Calculated properties

SG4 predicts that a neutral Sr self-interstitial ($\mathrm{Sr_{i}}$) in SrPtAl$_{2}$Si (I4mm) (25-atom host supercell) has an electronic DOS in a window of about ±0.4 eV centered on the Fermi energy of 0.338 states/eV per atom. hybrid DFT (HSE06) predicts that In$_{2}$AlSb$_{3}$ (Cmc2$_{1}$) has an electronic DOS in a window of about ±0.4 eV centered on the Fermi energy of 0.275 states/eV per atom. DFT (r2SCAN) gives ZrNi$_{4}$Ag (F$\bar{4}$3m) an electronic DOS in a window of about ±0.4 eV centered on the Fermi energy of 0.694 states/eV per atom. hybrid DFT (HSE06) gives Sb substituting for Bi in a sheet of Pd5BiSe2 (1 in 4) an electronic DOS in a window of about ±0.4 eV centered on the Fermi energy of 0.302 states/eV per atom. DFT (PBEsol) predicts that Nb substituting for W in Ta2W (C2/m) (1 in 12) has an electronic DOS in a window of about ±0.4 eV centered on the Fermi energy of 0.947 states/eV per atom. GAM gives substitutional Ga on the Mo site ($\mathrm{Ga_{Mo}}$) in A15 Mo$_{3}$Ge (site fraction 1/24) an electronic DOS in a window of about ±0.4 eV centered on the Fermi energy of 0.534 states/eV per atom. hybrid DFT (HSE06) gives a neutral Mo-on-Ag antisite ($\mathrm{Mo_{Ag}}$) in Mo$_{4}$Pt$_{3}$Ag (Cmm2) (32-atom host supercell) an electronic DOS in a window of about ±0.4 eV centered on the Fermi energy of 0.440 states/eV per atom. hybrid DFT (HSE06) predicts that substitutional Be on the Si site ($\mathrm{Be_{Si}}$) in beta1-trinickel silicide (site fraction 1/8) has an electronic DOS in a window of about ±0.4 eV centered on the Fermi energy of 0.521 states/eV per atom.